Simulation summary

COOH adsorbed on Rh(111) by RPBE//rev-vdW-DF2 (remark: the same calculation in rev-vdW-DF2 missed its lab check) => ΔE_f (vs. H2O(g), CH4(g), H2(g)) 2.01 eV
gaseous SF2, name: sulfur difluoride by ωB97X-D3(BJ) => mode 1 harmonic frequency (3 modes sorted low to high) 358 cm^-1, mode 2 harmonic frequency (3 modes sorted low to high) 837 cm^-1, mode 3 harmonic frequency (3 modes sorted low to high) 868 cm^-1
wurtzite GaN [P63mc], O on N's site next to a vacancy of N, in the lowest form on its migration path by DFT-r2SCAN (remark: the pair may not be bound; a rival form or path lies close; not checked against measurements) => lowest principal value of the force dipole tensor at defect charge q = +2, Fermi level at the top of the valence band (positive when it dilates the crystal) -3.5 eV, intermediate principal component of the defect elastic dipole in charge state +2, Fermi energy at the valence-band maximum, positive for a defect that expands the host 1.8 eV, most positive principal value of the elastic dipole tensor for charge state +2, Fermi level pinned at the VBM (positive for an expansive defect) 2.6 eV
2,2,6,6-tetramethyl-3,5-heptanedione (enol) adsorbed on amorphous Al2O3 with 7.2 OH per nm², 0.45 intact molecules per nm² by RPBE-D3//r2SCAN+rVV10 (remark: not checked against measurements; one small patch, and a learned potential made the glass; the surface is metastable, as it has a lower form) => adsorption energy (negative if bound) -1.29 eV
diamond-cubic germanium [#227], substitutional N, -1 charge state, 1 × 10²⁰ defects per cm³, excluding phonon scattering by free carriers by r2SCAN + T-matrix and Boltzmann transport (remark: this method missed its lab check on dopants that give free carriers; sensitive to a small gap between the defect's levels) => lattice thermal conductivity reduction at room temperature 30 %, extra thermal resistivity at room temperature 7.2 m K/kW
HfZrO4 [P-1], Ti on Hf's site, an ordered alloy by r2SCAN with HSE06 band edges (remark: a further charge may be stable; this method missed its lab check) => highest stable charge state 0.00 e, lowest thermodynamically stable charge state -2 e
gas-phase reaction Ta(OH)3 → Ta(OH)2 + OH by a collision-limit estimate on ωB97M(2)//PBE0-D3(BJ) (remark: not checked against measurements; a ground state's spin is unsure) => upper-bound log10 k(p→∞) at 200 °C, with k in s⁻¹ -40.4, upper-bound log10 k(p→∞) at 300 °C, with k in s⁻¹ -30.5, upper-bound log10 k(p→∞) at 400 °C, with k in s⁻¹ -23.5
gaseous Te(OMe)2, name: dimethoxotellurium by B2GP-PLYP-D3(BJ)//ωB97X-D3(BJ) (remark: not checked against measurements) => vertical ionization energy 8.16 eV, adiabatic ionization potential 7.86 eV, adiabatic EA 1.14 eV, anion vertical electron detachment energy (VEDE) 2.60 eV